First-principles data

Formula; Symmetry; Case; Theory; Calculated band gap [eV]
Ca6S5; C2/m; -; hybrid DFT (HSE06); 0.93
Mg2SeI2; R-3m; sheet, 2 layers; optB88-vdW; 2.74
BaCaAu₂As₂(112̄0) surface; P3̄m1; film 6.7 angstroms in thickness; hybrid DFT (HSE06); 0.20
Ca2MgAg3; P-3m1; -; BEEF-vdW; 0.00
Ga₂Al₂Te₃Se₃; P1; -; sX-LDA; 0.99
PdPbF₆(112̄0) surface; R3̄m; film 7.3 angstroms in thickness; DFT (PBEsol); 1.42
SrIn₂I₄(001) surface; C2/m; film 16.4 angstroms in thickness; DFT (PBEsol); 2.42
BaSr₃Cd₄Sb₄Br₄; Pm; -; hybrid DFT (HSE06); 0.96
Cd2Zn4S2Te3Se; C2; -; hybrid DFT (HSE06); 0.62
MoMn₂Al(110) surface; P4/mmm; film 6.2 angstroms in thickness; PBEsol+DMFT; 0.00
MgScRhPd(110) surface; F4̄3m; film 6.7 angstroms in thickness; r²SCAN+SOC; 0.00
Rh3CrAs4; Pm; -; PBEsol+DMFT; 0.00